| crystal | space group | case | method | result | lab value |
|---|---|---|---|---|---|
| iron monosilicide | P2₁/c, #14 | [100] axis strained uniaxially by -0.8% | r2SCAN meta-GGA | lattice constant a 4.297 Å; lattice constant b 4.409 Å; lattice constant c 5.151 Å; density 6.465 g/cm³; mean distance to the nearest neighbour 2.295 Å; shortest distance from Si to its first shell of neighbours 2.295 Å | unstrained FeSi (cubic, P213): density 6.1 g/cm³ (298 K) |
| manganous fluoride | P4/nbm, #125 | - | DFT (PBEsol) | lattice constant a 5.174 Å; lattice constant c 5.168 Å; density 4.462 g/cm³; mean distance to the nearest neighbour 2.093 Å | MnF2 (P42/mnm): density 4 g/cm³ |
| AgBi2F8 | C2/m | - | DFT (PBEsol) | lattice constant a 14.84 Å; lattice constant b 3.598 Å; lattice constant c 5.840 Å; density 7.556 g/cm³; mean distance to the nearest neighbour 2.294 Å; β of the conventional cell 107.1 ° | - |
| Fe₃Co₄ | I4/mmm, #139 | - | DFT (PBEsol) | lattice constant a 2.794 Å; lattice constant c 19.53 Å; density 8.788 g/cm³; mean distance to the nearest neighbour 2.399 Å | - |
| TiSn₃SSe₇ | P3m1, #156 | - | r2SCAN+D3(BJ) | lattice constant a 3.743 Å; lattice constant c 24.58 Å; density 5.507 g/cm³; mean distance to the nearest neighbour 2.649 Å | - |
| C₁₀H₇N₃ | P1̄, #2 | - | HSE06+D3 | lattice constant a 6.567 Å; lattice constant b 7.086 Å; lattice constant c 9.365 Å; density 1.364 g/cm³; mean distance to the nearest neighbour 1.147 Å | - |
| Nb₃Si₂ | P4/mbm, #127 | - | r2SCAN meta-GGA | lattice constant a 6.726 Å; lattice constant c 3.503 Å; density 7.018 g/cm³; mean distance to the nearest neighbour 2.534 Å; shortest distance from Nb to its first shell of neighbours 2.592 Å; longest distance from Nb to its first shell of neighbours 2.685 Å | - |
| Sc₂TiO | P6₃/mmc, #194 | - | r2SCAN meta-GGA | lattice constant a 3.129 Å; lattice constant c 15.13 Å; density 3.980 g/cm³; mean distance to the nearest neighbour 2.450 Å; shortest distance from O to its first shell of neighbours 2.256 Å; longest distance from O to its first shell of neighbours 2.256 Å | - |